First-principles data

Crystal  System  Theory  Remark  Ea (from the adsorbed state) [eV]  Energy of the transition state with respect to the infinitely separated reactants [eV]  Reverse barrier height [eV]
amorphous SiO2 with 4.1 OH per nm²  etch step (*O)2SiF2 + HBr(g) → (*O)SiBrF2 + *OH (HBr breaking the Si-O back bond; once the site has reacted with 1 HF), at the Si that starts bonded to F at 1.57, F at 1.58, O at 1.60 and O at 1.61 Å, whose 1.61 Å bond breaks, 1.45 nm² cell  r2SCAN+rVV10  this method missed its lab check on barriers; one patch of a glass that a learned potential made; one site of one small amorphous model; the surface is metastable, as it has a lower form  1.26  0.86  0.81